Task: estimate the DD-RSH-CAM result for a fluorine-site vacancy in orthorhombic Ba2Y(CO3)2F3 in Pbcn, no. 60 (site 4c at 0 0.1 0.25) (remark: further charges may be stable).
Answer: trap level Et − Ev (+1/0) 7.28 eV, trap depth Ec − Et (+1/0) 2.84 eV, trap level Et − Ev (0/−1) 8.28 eV and trap depth Ec − Et (0/−1) 1.84 eV